First-principles data

We ran r2SCAN on ⅔ H + ⅓ I on Si(111) at +2.5% strain and found that its ionization potential (IP) is 5.08 eV and its χ is 4.50 eV.